Simulation summary

Compound	Symmetry	Theory	Remark	Result
BrCl₂IPdRb₂	Amm2	HSE06 hybrid DFT	-	Voigt–Reuss–Hill shear modulus 5.89 GPa; Young's modulus (Voigt–Reuss–Hill average) 14.72 GPa; Rb₂PdCl₃I–Rb₂PdBr₃I mixing energy (Amm2 endmembers as reference) -0.283 meV atom⁻¹; Poisson's ratio (Hill) 0.249; longitudinal wave speed cL in a polycrystal 2.236 km/s; transverse sound velocity vt of the polycrystalline aggregate 1.292 km/s
Cu₃NbO₈Ta	P1	SevenNet-0 (machine-learned potential)	not the ground state	formation enthalpy -1.68 eV/atom